At the ωB97X-D3(BJ) level, the transition state of the gas-phase oxidative addition Rh(C2H4)2(acac) + HBr → RhH(C2H4)2(acac)Br (singlet path; acac: acetylacetonate) shows a bond-breaking Br···H distance of 1.88 Å, a Br-H Mayer bond order (breaking bond) of 0.31, a length of the forming Rh–Br bond of 2.64 Å, a MBO of the forming Rh–Br bond of 0.64, a length of the forming Rh–H bond of 1.57 Å and a MBO of the forming Rh–H bond of 0.58.
At the ωB97X-D3(BJ) level, the transition state of the gas-phase oxidative addition Ru(C6H6) + HBr → RuH(C6H6)Br (singlet path) (remark: spin-contaminated) shows a bond-breaking Br···H distance of 1.44 Å, a Br-H Mayer bond order (breaking bond) of 0.91, a length of the forming Ru–Br bond of 2.61 Å, a MBO of the forming Ru–Br bond of 0.39, a length of the forming Ru–H bond of 2.61 Å and a MBO of the forming Ru–H bond of 0.05.